{"formula": "Ni7Mg", "sg": "Fm-3m", "case": "under biaxial strain of +0.5% in the (001) plane", "xc": "PBEsol", "density [g/cm³]": 8.259, "mean distance to the nearest neighbour [Å]": 2.487, "shortest distance from Ni to its first shell of neighbours [Å]": 2.487, "longest distance from Ni to its first shell of neighbours [Å]": 2.501, "strain normal to the (001) plane [%]": -0.620}
{"formula": "BaSn2Te3", "sg": "P-3m1", "case": "ordered, space group P3m1, 33% unlike pairs", "xc": "HSE06", "density [g/cm³]": 5.838, "mean distance to the nearest neighbour [Å]": 3.264, "lattice constant a [Å]": 4.647, "lattice constant c [Å]": 23.05}
{"formula": "CuAgSn", "sg": "R-3m", "xc": "PBEsol", "density [g/cm³]": 8.541, "mean distance to the nearest neighbour [Å]": 2.579, "lattice constant a [Å]": 4.407, "lattice constant c [Å]": 20.12, "mean distance from the Ag site to its 10 nearest neighbours [Å]": 2.853}
{"formula": "SrRhCl6", "sg": "R-3m", "xc": "PBEsol", "density [g/cm³]": 3.154, "mean distance to the nearest neighbour [Å]": 2.385, "lattice constant a [Å]": 10.06, "lattice constant c [Å]": 7.270, "mean distance from the Cl site to its first shell of neighbours [Å]": 2.305}
{"formula": "Ti7P3", "sg": "P6_3mc", "xc": "r2SCAN", "density [g/cm³]": 4.667, "mean distance to the nearest neighbour [Å]": 2.468, "lattice constant a [Å]": 8.426, "lattice constant c [Å]": 4.953, "mean distance from the Ti site to its first shell of neighbours [Å]": 2.489}
{"formula": "Mg3Be2Se4Te", "sg": "Imm2", "xc": "HSE06", "density [g/cm³]": 3.811, "mean distance to the nearest neighbour [Å]": 2.383, "lattice constant a [Å]": 4.003, "lattice constant b [Å]": 20.94, "lattice constant c [Å]": 5.556, "mean distance from the Mg site to its 4 nearest neighbours [Å]": 2.623}
{"formula": "Mn2CoN", "sg": "P-6m2", "xc": "r2SCAN", "remark": "doubtful: the run may have ended in a false, metastable or unconverged electronic or spin state", "density [g/cm³]": 8.093, "mean distance to the nearest neighbour [Å]": 2.080, "lattice constant a [Å]": 2.582, "lattice constant c [Å]": 6.497, "mean distance from the Co site to its 12 nearest neighbours [Å]": 2.540}
{"formula": "Hg2Ge2SeS", "sg": "Fmm2", "xc": "PBEsol", "density [g/cm³]": 7.643, "mean distance to the nearest neighbour [Å]": 2.661, "lattice constant a [Å]": 10.83, "lattice constant b [Å]": 14.50}
{"formula": "C4H4Cl2", "sg": "P-1", "xc": "HSE06+D3", "density [g/cm³]": 1.470, "mean distance to the nearest neighbour [Å]": 1.209, "lattice constant a [Å]": 4.221, "lattice constant b [Å]": 5.563, "lattice constant c [Å]": 11.91, "mean distance from the Cl site to its first shell of neighbours [Å]": 1.710}
{"formula": "Sr2Co3Ag4", "sg": "Fmmm", "xc": "PBEsol", "remark": "not the ground state", "density [g/cm³]": 8.041, "mean distance to the nearest neighbour [Å]": 2.740, "lattice constant a [Å]": 5.154, "lattice constant b [Å]": 9.075, "lattice constant c [Å]": 13.84, "mean distance from the Co site to its 8 nearest neighbours [Å]": 2.659}
{"formula": "LaHg2Cd", "sg": "Fm-3m", "xc": "PBEsol", "density [g/cm³]": 11.17, "mean distance to the nearest neighbour [Å]": 3.159, "lattice constant a [Å]": 7.294, "mean distance from the Cd site to its 8 nearest neighbours [Å]": 3.159}
{"formula": "Sc2Te3", "sg": "R-3c", "xc": "r2SCAN", "density [g/cm³]": 5.128, "mean distance to the nearest neighbour [Å]": 2.914, "lattice constant a [Å]": 7.278, "lattice constant c [Å]": 20.02, "mean distance from the Sc site to its 6 nearest neighbours [Å]": 2.929, "lab value": "Sc2Te3 (hexagonal): density 5.29 g/cm³ (298 K)"}
{"formula": "A15 Nb3Au", "case": "under biaxial strain of -1.2% in the (001) plane", "xc": "r2SCAN", "density [g/cm³]": 11.32, "mean distance to the nearest neighbour [Å]": 2.657, "shortest distance from Au to its first shell of neighbours [Å]": 2.884, "longest distance from Au to its first shell of neighbours [Å]": 2.923, "strain normal to the (001) plane [%]": 0.819}
{"formula": "Ir4N", "sg": "Pm-3m", "xc": "r2SCAN", "density [g/cm³]": 19.50, "mean distance to the nearest neighbour [Å]": 2.195, "lattice constant a [Å]": 4.055, "mean distance from the Ir site to its first shell of neighbours [Å]": 2.587}
{"formula": "WZrS2Se2", "sg": "P3m1", "xc": "r²SCAN+rVV10", "density [g/cm³]": 6.284, "mean distance to the nearest neighbour [Å]": 2.554, "lattice constant a [Å]": 3.520, "lattice constant c [Å]": 12.24, "mean distance from the Zr site to its 6 nearest neighbours [Å]": 2.539}
{"formula": "CaNa2Se2", "sg": "P-3m1", "xc": "r2SCAN", "density [g/cm³]": 3.159, "mean distance to the nearest neighbour [Å]": 2.862, "lattice constant a [Å]": 4.493, "lattice constant c [Å]": 7.335, "mean distance from the Na site to its 7 nearest neighbours [Å]": 3.017}
{"formula": "PbS2", "sg": "P4/nmm", "xc": "PBEsol", "density [g/cm³]": 6.965, "mean distance to the nearest neighbour [Å]": 2.750, "lattice constant a [Å]": 3.732, "lattice constant c [Å]": 9.291, "mean distance from the Pb site to its 9 nearest neighbours [Å]": 3.024}
{"formula": "MnAuLi", "sg": "I4mm", "xc": "PBEsol", "density [g/cm³]": 9.643, "mean distance to the nearest neighbour [Å]": 2.678, "lattice constant a [Å]": 3.269, "lattice constant c [Å]": 8.343, "mean distance from the Li site to its 10 nearest neighbours [Å]": 2.716}
{"formula": "HfAlNbN3", "sg": "P-3m1", "case": "ordered, space group P-3m1, 33% unlike pairs", "xc": "r2SCAN", "density [g/cm³]": 9.124, "mean distance to the nearest neighbour [Å]": 2.129, "lattice constant a [Å]": 3.037, "lattice constant c [Å]": 15.51}
{"formula": "C12H8Br2AuN4", "sg": "P-1", "xc": "r²SCAN+D3(BJ)", "density [g/cm³]": 2.777, "mean distance to the nearest neighbour [Å]": 1.287, "lattice constant a [Å]": 7.187, "lattice constant b [Å]": 7.301, "lattice constant c [Å]": 7.961, "mean distance from the Au site to its 2 nearest neighbours [Å]": 2.097}
{"formula": "Cs2CuIrBr6", "sg": "Fm-3m", "xc": "r2SCAN", "density [g/cm³]": 5.765, "mean distance to the nearest neighbour [Å]": 2.796, "lattice constant a [Å]": 10.49, "mean distance from the Br site to its 2 nearest neighbours [Å]": 2.622}
{"formula": "FePt3Cd2", "sg": "P4/mmm", "xc": "r2SCAN", "density [g/cm³]": 14.92, "mean distance to the nearest neighbour [Å]": 2.739, "lattice constant a [Å]": 2.927, "lattice constant c [Å]": 11.25, "mean distance from the Cd site to its 14 nearest neighbours [Å]": 3.026}
{"formula": "Cd7Se3Te4", "sg": "R3m", "xc": "r2SCAN", "density [g/cm³]": 5.595, "mean distance to the nearest neighbour [Å]": 2.732, "lattice constant a [Å]": 4.516, "lattice constant c [Å]": 77.35, "mean distance from the Se site to its 4 nearest neighbours [Å]": 2.704}
{"formula": "TlIrS2", "sg": "P6_3/mmc", "xc": "r2SCAN", "density [g/cm³]": 9.346, "mean distance to the nearest neighbour [Å]": 2.598, "lattice constant a [Å]": 3.661, "lattice constant c [Å]": 14.11, "mean distance from the Tl site to its 6 nearest neighbours [Å]": 3.187}